AlN, nearest-neighbor O_N–V_N pair, charge -2, atom: O with 3 Al at 1.80 to 1.90 Å, part of the defect by PBEsol ΔSCF on r2SCAN geometries (remark: such values missed their lab check) -> O 1s BE shift referenced to the oxygen-on-nitrogen defect with charge +1 -2.70 eV
an isolated pair of neutral Li and Cs atoms, lowest electronic state found by scalar-relativistic r2SCAN -> energy of the highest occupied orbital at an internuclear distance of 0.8 Å -2.42 eV, energy of the highest occupied orbital at an internuclear distance of 0.9 Å -2.43 eV, energy of the highest occupied orbital at an internuclear distance of 1 Å -2.39 eV, energy of the highest occupied orbital at an internuclear distance of 1.1 Å -2.34 eV, energy of the highest occupied orbital at an internuclear distance of 1.2 Å -2.31 eV, energy of the highest occupied orbital at an internuclear distance of 1.3 Å -2.28 eV
dipolar dissociation (DD) channel e⁻ + MoH2F → H⁻ + [MoHF]⁺ + e⁻ (gas phase) by CCSD(T)//ωB97X-D3(BJ) (remark: not checked against measurements) -> E_th (thermochemical, 0 K) 10.43 eV
TiO2:La (rutile, 2 La_Ti + 1 V_O in 8 f.u.), most energetically favorable configuration examined, (110) film with -2% biaxial misfit strain, symmetry P1 by HSE06 on r2SCAN+rVV10 geometries (remark: not checked against measurements; the rutile cell is probably only metastable; the rutile cell is partly reconstructed; for one orientation of the dopants) -> calculated E_g 4.3 eV
OH-terminated amorphous SiO2 (4.1 OH nm⁻²), reaction OH* + benzotriazole → C6H4N3* + H2O, surface cell area 1.45 nm², p = 10 Pa by transition-state theory on ωB97M-V//r2SCAN+rVV10 (remark: r2SCAN+rVV10 missed its lab check on sticking probabilities; one patch of a glass that a learned potential made; the slab has a lower form) -> Arrhenius activation energy of the surface reaction starting from the adsorbed state at 250 °C 1.41 eV, log10 of the first-order rate constant for reaction of the adsorbed species, in s⁻¹, at 250 °C -1.0, base-10 logarithm of the reverse rate coefficient in s⁻¹ at 250 °C 8.0, log10 of the reaction probability at 250 °C -6.9
AlHCl on Rh(111) by optB88-vdW//rev-vdW-DF2 (remark: the same calculation in rev-vdW-DF2 missed its lab check; a bond is so stretched that an adsorbate may be little more than its pieces; some starts fell apart, so it may be short-lived) -> formation energy with respect to solid Al and gas-phase HCl -3.49 eV
amorphous In-Ga-Zn oxide (In:Ga:Zn = 2:1:2), O atom (bonded to 2 In and 2 Zn; 3.09 Å from the defect) at interstitial H (charge +1; as a hydroxyl; nearest metals In at 2.5 Å, Zn at 2.7 Å, In at 2.8 Å, Ga at 2.9 Å and In at 3.1 Å) by DFT (r2SCAN) (remark: not checked against measurements; a learned potential made the glass; without the cell's charged background, about 0.2 eV higher per unit of positive charge; with the core hole its sign may differ) -> O 1s binding energy shift without final-state effects, relative to the O average in the defect-free film 0.65 eV, initial-state oxygen 1s core-electron binding energy minus that of the same atom without the defect 0.06 eV
amorphous InGaZnO4 with 6.9 OH per nm², Cl atom (in AlClHO; bonded to Al) of the adsorbed product of the step O-AlMeCl* + H2O → O-AlCl(OH)* + CH4 (earlier: AlMe2Cl monomer binds at O-H and loses Me as CH4), coverage 0.86 per nm² by r2SCAN ΔSCF on r2SCAN+rVV10 geometries (remark: its lab check passed, but had no case like this; one small patch, and a learned potential made the glass; the surface is metastable, as it has a lower form; the product may have lower forms) -> Cl 2p3/2 BE (vs. E_vac of the adsorbate-free surface, one-point calibration to experiment) 204.16 eV
dissociation of adsorbed RuOF into adsorbed RuO and F on B-precovered Ru(0001) (23.6 B atoms per nm²), periodic surface cell of 1.02 square nanometres by optB88-vdW//rev-vdW-DF2 (remark: the same calculation in rev-vdW-DF2 missed its lab check on clean surfaces' barriers; the surface itself rearranges; the layer rearranges into a lower form than its reference; the layer has a lower arrangement that the search missed; the search may have missed a lower arrangement of the layer; only an estimate, as no saddle converged) -> reverse barrier referenced to the products adsorbed separately 1.02 eV
fluorinated wurtzite ZnO(10-10), with 11.9 F per nm², ligand transfer F* + SiHCl(CH3)2 → Cl* + SiHF(CH3)2, which hands Cl to a top Zn atom (originally bonded to 4 F and 1 O), 1.34 nm² cell by RPBE//r2SCAN+rVV10 (remark: r2SCAN+rVV10 missed its lab check on barriers; a lower path may exist; the surface is metastable, as it has a lower form) -> barrier height measured from the adsorbed state 0.60 eV, ΔE_TS (relative to the separated reactants) 1.09 eV, reverse activation energy from the adsorbed products 0.73 eV, overall activation energy with desorption included, taken as the largest climb from any state to a later one 1.09 eV
aqueous Ga-As scission with OH⁻ as the etching species (Ga(OH)2(H2O)-AsH2 cluster for GaAs), no further explicit waters, etchant at 1 mol/L, hydrolysis by LC-ωPBE-D3(BJ)/SMD//B3LYP-D4 (remark: this method missed its lab check; in ωB97M-V/SMD it lies below a neighboring minimum, so is no barrier from that side; includes the metal's uptake of water; the metal may hold too few waters; with so few waters the separated reactants lie too high, so the etchant seems too reactive) -> ΔG(separated reactants → TS2) at 25 °C (H transfer) -21.2 kJ/mol
clean Mo(110), reaction MoO2Br2 → MoOBr2* + O*, 1.12 nm² periodic slab model by rev-vdW-DF2//r2SCAN+rVV10 (remark: not checked against measurements) -> reaction energy before product desorption, relative to the separated reactants -5.46 eV
elementary step CH2NC* → CH2* + CN* on IrAl(110) with mixed Al/Ir termination by harmonic transition-state theory on RPBE//rev-vdW-DF2 -> log10(k_f/s⁻¹) at 200 °C 9.5, log10(k_f/s⁻¹) at 300 °C 10.2, log10(k_f/s⁻¹) at 400 °C 10.7, lg(k_rev/s⁻¹) at 300 °C, site-normalised, unit coverages 9.8
dissociative attachment process e + IrCl3 → Cl⁻ + IrCl2 in the gas phase by CCSD(T)//ωB97X-D3(BJ) (remark: not checked against measurements) -> E_th (thermochemical, 0 K) -1.13 eV
aqueous oxidation of the Si-C bond of SiF3-CH3 (a cluster model of a low-k organosilicate) by HO2⁻, 3 extra explicit H2O, [etchant] = 1 M, multistep oxidation pathway by LC-ωPBE-D3(BJ)/SMD//B3LYP-D4 (remark: this method missed its lab check; no saddle was found, so a constrained structure stands in for it; in ωB97M-V/SMD it lies below a neighboring minimum, so is no barrier from that side; a structure keeps a stray imaginary mode) -> first transition-state free energy referenced to the reactants at infinite separation (silicon–oxygen bond formation, 25 °C) 21.7 kJ/mol
HfO2, polar orthorhombic phase (Pca21), lattice-matched to the polar phase's (101) plane under -1% biaxial strain, in its own preferred orientation by energy by DFT-PBEsol (remark: not checked against measurements) -> shortest axis of the pseudocubic unit cell 4.968 Å, pseudocubic lattice parameter b_pc, with a_pc ≤ b_pc ≤ c_pc 5.038 Å, largest pseudocubic lattice parameter 5.227 Å